Calculated properties

Crystal & Symmetry & Functional & Remark & K/μ & Longitudinal speed of sound [km/s] & v_t [km/s] & Average speed of sound [km/s] & Debye temp. [K] & Minimal lattice thermal conductivity (k_min) [W/mK] \\
\hline
Na2SrV4O12 & P4/nbm, #125 & r2SCAN meta-GGA & - & 1.69 & 5.02 & 2.89 & 3.20 & 390 & 1.0 \\
eulytine (Bi4Si3O12) & - & r2SCAN meta-GGA & - & 1.17 & 4.55 & 2.87 & 3.16 & 387 & 0.97 \\
Tl2CeAg2Te4 & C2/m, #12 & r²SCAN+rVV10 & - & 2.26 & 2.67 & 1.41 & 1.58 & 151 & 0.31 \\
Y2NiIr & Amm2 & r2SCAN meta-GGA & metallic, and in good metals electrons carry most of the heat & 2.83 & 4.09 & 2.00 & 2.25 & 243 & 0.59 \\
HfAu5 & C2/m, #12 & r2SCAN meta-GGA & metallic, and in good metals electrons carry most of the heat & 4.75 & 3.26 & 1.32 & 1.50 & 170 & 0.48 \\
La3AuC & C2/m, #12 & r2SCAN meta-GGA & - & 2.70 & 3.10 & 1.54 & 1.73 & 171 & 0.38 \\
Ir2NiGa & P4/mmm, #123 & r2SCAN meta-GGA & metallic, and in good metals electrons carry most of the heat & 2.52 & 4.97 & 2.53 & 2.84 & 358 & 1.0 \\
Ca2Rh3P2 & C2/m & r2SCAN meta-GGA & metallic, and in good metals electrons carry most of the heat & 2.07 & 4.73 & 2.56 & 2.86 & 328 & 0.81 \\